Computed values

Q: What does RPBE give for regular Zn-O bond near the a-Al2O3/a-InGa3Zn2O8 interface (0.5 Å into the amorphous InGa3Zn2O8 from interface 2, total charge 0, reaction: among the atoms of Zn-O + H2O, a step that breaks O-Al, Al-O and O-H and forms In-O, O-Al and O-H) (remark: one path at one site in one model; not checked against measurements)?
A: The initial-state energy relative to the isolated neutral site and gas-phase H2O is 1.16 eV and the EFS relative to neutral site + H2O(g) is 1.35 eV.

Q: What does r2SCAN give for an O vacancy near the interface of SiO2 on Si0.75Ge0.25(001) strained to Si (0.1 Å into the amorphous SiO2 from interface 1, total charge 0, reaction: Si-Si + H2O → Si-OH + H-Si) (remark: one path at one site in one model; not checked against measurements)?
A: The initial-state energy relative to the isolated neutral site and gas-phase H2O is 0.11 eV, the ETS relative to neutral site + H2O(g) is 1.65 eV and the EFS relative to neutral site + H2O(g) is -1.04 eV.

Q: What does HISS give for a regular In-O bond near the interface of amorphous HfO2 on amorphous InGaZn4O7 (0.7 Å into the amorphous InGaZn4O7 from interface 2, total charge 0, reaction: among the atoms of In-O + H2O, a step that breaks Zn-O, O-Hf, Hf-O, Hf-O and O-H and forms In-O, Zn-O, Hf-O and O-H) (remark: one path at one site in one model; not checked against measurements)?
A: The initial-state energy relative to the isolated neutral site and gas-phase H2O is -0.38 eV and the EFS relative to neutral site + H2O(g) is -0.19 eV.

Task: estimate the HISS result for a regular Al-O bond near the interface of Al2O3 on GaN(0001) (1.6 Å into the amorphous Al2O3 from interface 1, the Ga face, (0001), of GaN against Al2O3, total charge 0, reaction: Al-O + H2O → Al-OH + H-O) (remark: one path at one site in one model; the bonds that change differ from those named; not checked against measurements).
Answer: initial-state energy relative to the isolated neutral site and gas-phase H2O 0.25 eV and EFS relative to neutral site + H2O(g) 0.74 eV

Task: estimate the HISS result for an ordinary near-interfacial Si-Si bond in atomistic model 3 of SiO2 on a Si(001) substrate (1.6 Å into the Si from interface 1, total charge 0, reaction: Si-Si + H2O → Si-OH + H-Si) (remark: one path at one site in one model; may include a change elsewhere in the stack; not checked against measurements).
Answer: initial-state energy relative to the isolated neutral site and gas-phase H2O 0.16 eV, ETS relative to neutral site + H2O(g) 3.28 eV and EFS relative to neutral site + H2O(g) -0.21 eV

Q: What does r²SCAN+rVV10 give for a pristine Al–O bond near the a-Al2O3/bixbyite In2O3(001) interface (0.4 Å into the amorphous Al2O3 from interface 1, total charge 0, reaction: Al-O + H2O → Al-OH + H-O) (remark: one path at one site in one model; the bonds that change differ from those named; not checked against measurements)?
A: The initial-state energy relative to the isolated neutral site and gas-phase H2O is -0.16 eV, the ETS relative to neutral site + H2O(g) is 1.08 eV and the EFS relative to neutral site + H2O(g) is 0.12 eV.

Task: estimate the HISS result for regular Si–Si bond near the Si(001)/Si4O5N2 interface (1.0 Å into the Si from interface 1, total charge 0, reaction: Si-Si + H2O → Si-OH + H-Si) (remark: one path at one site in one model; not checked against measurements).
Answer: initial-state energy relative to the isolated neutral site and gas-phase H2O -0.25 eV, ETS relative to neutral site + H2O(g) 2.07 eV and EFS relative to neutral site + H2O(g) 0.00 eV

Task: estimate the HISS result for missing O atom near the interface of a GeO2 film on Ge(001) (0.6 Å into the amorphous GeO2 from interface 1, total charge 0, reaction: Ge-Ge + H2O → Ge-OH + H-Ge) (remark: one path at one site in one model; an end point may not be fully relaxed; may include a change elsewhere in the stack; not checked against measurements).
Answer: initial-state energy relative to the isolated neutral site and gas-phase H2O 0.22 eV, ETS relative to neutral site + H2O(g) 0.72 eV and EFS relative to neutral site + H2O(g) -0.45 eV

Task: estimate the r²SCAN+rVV10 result for an O vacancy near the interface of SiO2 on the polar faces of GaN (6.1 Å into the amorphous SiO2 from interface 1, the Ga face, (0001), of GaN against SiO2, total charge 0, reaction: Si-Si + H2O → Si-OH + H-Si) (remark: one path at one site in one model; may include a change elsewhere in the stack; not checked against measurements).
Answer: initial-state energy relative to the isolated neutral site and gas-phase H2O -0.42 eV, ETS relative to neutral site + H2O(g) 0.55 eV and EFS relative to neutral site + H2O(g) -2.96 eV

Q: What does RPBE give for a regular Hf-O bond near the interface of HfO2/nitrided SiO2 on Si(001) (1.1 Å into the amorphous SiO2 from interface 2, the first interface of SiO2 with HfO2, total charge 0, reaction: Hf-O + H2O → Hf-OH + H-O) (remark: one path at one site in one model; not checked against measurements)?
A: The initial-state energy relative to the isolated neutral site and gas-phase H2O is 0.23 eV.

Task: estimate the r2SCAN result for an O vacancy near the interface of monoclinic HfO2(001) on amorphous SiO2 (2.2 Å into the amorphous SiO2 from interface 1, total charge 0, reaction: Si-Si + H2O → Si-OH + H-Si) (remark: one path at one site in one model; an end point may not be fully relaxed; may include a change elsewhere in the stack; not checked against measurements).
Answer: initial-state energy relative to the isolated neutral site and gas-phase H2O -0.26 eV and EFS relative to neutral site + H2O(g) -1.35 eV

Task: estimate the HSE06 result for a near-interfacial regular In-O bond in model 2 of the amorphous SiO2/InGaZnO4 stack, both layers being amorphous (0.2 Å into the amorphous SiO2 from interface 2, total charge 0, reaction: In-O + H2O → In-OH + H-O) (remark: one path at one site in one model; the bonds that change differ from those named; the reactants have a lower arrangement; not checked against measurements).
Answer: initial-state energy relative to the isolated neutral site and gas-phase H2O 0.20 eV

Q: What does RPBE give for a single oxygen vacancy near the interface between (100)-oriented orthorhombic Hf0.5Zr0.5O2 and the amorphous SiO2 beneath it (1.8 Å into the amorphous SiO2 from interface 1, total charge 0, reaction: Si-Si + H2O → Si-OH + H-Si) (remark: one path at one site in one model; the bonds that change differ from those named; not checked against measurements)?
A: The initial-state energy relative to the isolated neutral site and gas-phase H2O is 0.04 eV, the ETS relative to neutral site + H2O(g) is 2.26 eV and the EFS relative to neutral site + H2O(g) is 0.81 eV.

Task: estimate the RPBE result for a regular Hf-O bond near the interface of amorphous HfO2 on amorphous In2O3 (2.0 Å into the amorphous HfO2 from interface 1, total charge 0, reaction: Hf-O + H2O → Hf-OH + H-O) (remark: one path at one site in one model; the bonds that change differ from those named; may include a change elsewhere in the stack; not checked against measurements).
Answer: initial-state energy relative to the isolated neutral site and gas-phase H2O 1.32 eV, ETS relative to neutral site + H2O(g) 2.40 eV and EFS relative to neutral site + H2O(g) 1.07 eV

Q: What does HISS give for regular Ga-O bond near the a-HfO2/a-InGa3Zn2O8 interface (1.6 Å into the amorphous InGa3Zn2O8 from interface 2, total charge 0, reaction: Ga-O + H2O → Ga-OH + H-O) (remark: one path at one site in one model; not checked against measurements)?
A: The initial-state energy relative to the isolated neutral site and gas-phase H2O is -0.24 eV, the ETS relative to neutral site + H2O(g) is 1.85 eV and the EFS relative to neutral site + H2O(g) is 0.01 eV.

Q: What does RPBE give for a regular As-As bond near the Al2O3/As-terminated GaAs(001) interface (1.0 Å into the GaAs from interface 1, the upper As-terminated (001) face of GaAs against Al2O3, total charge 0, reaction: As-As + H2O → As-OH + H-As) (remark: one path at one site in one model; an end point may not be fully relaxed; not checked against measurements)?
A: The initial-state energy relative to the isolated neutral site and gas-phase H2O is 0.57 eV and the EFS relative to neutral site + H2O(g) is 1.73 eV.

Q: What does RPBE give for a regular Si-O bond near the interface of HfO2/SiO2 on Si0.75Ge0.25(001) strained to Si (0.5 Å into the amorphous SiO2 from interface 1, the upper (001) face of Si0.75Ge0.25 against SiO2, total charge 0, reaction: Si-O + H2O → Si-OH + H-O) (remark: one path at one site in one model; not checked against measurements)?
A: The initial-state energy relative to the isolated neutral site and gas-phase H2O is -0.98 eV and the ETS relative to neutral site + H2O(g) is 1.73 eV.

Task: estimate the HISS result for a regular As-As bond near the Al2O3/As-terminated In0.5Ga0.5As(001) interface (1.2 Å into the In0.5Ga0.5As from interface 2, the lower As-terminated (001) face of In0.5Ga0.5As against Al2O3, total charge 0, reaction: As-As + H2O → As-OH + H-As) (remark: one path at one site in one model; an end point may not be fully relaxed; the path dips below its start; not checked against measurements).
Answer: initial-state energy relative to the isolated neutral site and gas-phase H2O -0.04 eV

Q: What does HISS give for a regular In-O bond near the interface of amorphous Al2O3 on amorphous InGaZn4O7 (2.0 Å into the amorphous InGaZn4O7 from interface 2, total charge 0, reaction: In-O + H2O → In-OH + H-O) (remark: one path at one site in one model; not checked against measurements)?
A: The initial-state energy relative to the isolated neutral site and gas-phase H2O is 0.36 eV and the EFS relative to neutral site + H2O(g) is 0.21 eV.

Q: What does RPBE give for a regular Al-O bond near the interface of Al2O3 on Al0.25Ga0.75N(0001) (1.6 Å into the amorphous Al2O3 from interface 1, the Ga face, (0001), of Al0.25Ga0.75N against Al2O3, total charge 0, reaction: among the atoms of Al-O + H2O, a step that breaks Ga-O, O-Al, O-Al, Al-O and O-H and forms Ga-O, Al-O, O-H, O-Al, Al-O, Al-O and Al-O) (remark: one path at one site in one model; not checked against measurements)?
A: The initial-state energy relative to the isolated neutral site and gas-phase H2O is 2.40 eV and the EFS relative to neutral site + H2O(g) is 1.73 eV.

Q: What does HISS give for regular Al-O bond near the a-HfO2/a-Al2O3 interface (0.3 Å into the amorphous Al2O3 from interface 2, total charge 0, reaction: Al-O + H2O → Al-OH + H-O) (remark: one path at one site in one model; not checked against measurements)?
A: The initial-state energy relative to the isolated neutral site and gas-phase H2O is 0.24 eV, the ETS relative to neutral site + H2O(g) is 1.08 eV and the EFS relative to neutral site + H2O(g) is 0.95 eV.

Q: What does RPBE give for a regular Si-N bond near the interface of Si3N4 on Si(001) (0.5 Å into the Si from interface 1, total charge 0, reaction: Si-N + H2O → Si-OH + H-N) (remark: one path at one site in one model; the start is hardly a minimum; not checked against measurements)?
A: The initial-state energy relative to the isolated neutral site and gas-phase H2O is 1.41 eV.